[MACE-MPA-0 (machine-learned potential)] CdMgPd3Si in No. 160: lowest optical-branch frequency at the BZ center (negative for an imaginary mode) = -37.84 cm⁻¹
[r2SCAN+rVV10] P2PbZn in No. 122, +2% equibiaxial strain in (001): atomic volume = 24.0 Å^3/atom
[PET-OMat-S (machine-learned potential)] Au8Ni in No. 139 (remark: without LO-TO splitting): ω_max(Γ) = 139 cm⁻¹
[HSE] Sc3InYN5 in Imm2: lowest optical-branch frequency at the BZ center (negative for an imaginary mode) = 104.8 cm⁻¹